Compound  System  Theory  Remark  ¹⁷O quadrupole coupling constant (C_Q) [MHz]
amorphous InGaZnO₄ cooled from the melt at 3 K/ps  O atom (bonded to 1 Ga and 2 Zn; to 1 In, 1 Ga and 2 Zn without the defect; 1.67 Å from the defect) at interstitial H (charge +1; as a hydroxyl; nearest metals Ga at 2.4 Å, In at 2.6 Å, Zn at 2.7 Å, Zn at 2.7 Å and Ga at 2.9 Å)  HSE06 on r2SCAN geometries  such values missed their lab check; a learned potential made the glass  3.89